DFT results

With hybrid DFT (HSE06), we obtain for V_In near the interface of Al2O3 with cation-terminated In0.5Ga0.5As(001) (6.4 Å into the In0.5Ga0.5As from interface 2, the lower cation-terminated (001) face of In0.5Ga0.5As against Al2O3, at a site bonded to 4 As) (remark: one site in one model; one charge is only metastable; the defect moves or rebonds away from this site; this method missed its lab check; includes rebonding) a trap energy E_T − E_v in In0.5Ga0.5As band-edge reference, vertical transition +2 → +3 of -0.35 eV, an ionic relaxation energy in charge state +3 after a vertical transition from charge state +2 of 0.99 eV and a ΔQ between the relaxed geometries of charge states +3 and +2 of 32.9 amu^½ Å.